Formula, Case, Functional, on-site force constant of H along the softest direction [eV/Å²], on-site force constant of H along the intermediate principal axis [eV/Å²], on-site spring constant k_max of hydrogen in the direction of greatest stiffness [eV/Å²]
c-BN, "H replacing N (H_N), charge state +2", r²SCAN, 3.9, 3.9, 5.2